DFT results

Calculations on the hydrogen interstitial (H(i)) in tetragonal SrPd2As2 (space group No. 123) with DFT (r2SCAN) (remark: sensitive to the k-mesh) yield a binding energy of one added H atom of -0.29 eV.
Calculations on the hydrogen interstitial (H(i)) in tetragonal HfZrCN (space group No. 123) with DFT (r2SCAN) (remark: in a cell of 16 atoms) yield a binding energy of one added H atom of -1.53 eV and a volume that one added H atom takes up of 2.6 Å³.
Calculations on the hydrogen interstitial (H(i)) in trigonal MnBe2P2 (space group No. 164) with DFT (r2SCAN) yield a binding energy of one added H atom of -1.37 eV and a volume that one added H atom takes up of 3.3 Å³.
Calculations on the hydrogen interstitial (H(i)) in monoclinic Mg2MoN3 (space group No. 12) with DFT (r2SCAN) (remark: may include the filling of a band) yield a binding energy of one added H atom of -0.41 eV.
With DFT (r2SCAN), we obtain for the hydrogen interstitial (H(i)) in monoclinic La2PtGe (space group No. 11) a binding energy of one added H atom of 0.55 eV, a volume that one added H atom takes up of -0.8 Å³ and a change of the cell's net moment with one H atom added of 0.00 μB.
With DFT (r2SCAN), we obtain for the hydrogen interstitial (H(i)) in hexagonal LiZr2Ta3N6 (space group No. 193) a binding energy of one added H atom of -1.39 eV, a volume that one added H atom takes up of 2.6 Å³ and a change of the cell's net moment with one H atom added of 0.00 μB.
Calculations on the hydrogen interstitial (H(i)) in monoclinic W4CoB4 (space group No. 12) with DFT (r2SCAN) (remark: in a cell of 27 atoms) yield a binding energy of one added H atom of -1.31 eV and a volume that one added H atom takes up of 2.5 Å³.
With DFT (r2SCAN), we obtain for the hydrogen interstitial (H(i)) in orthorhombic LaAg5In (space group No. 62) a binding energy of one added H atom of -0.18 eV, a volume that one added H atom takes up of 3.0 Å³ and a change of the cell's net moment with one H atom added of 0.00 μB.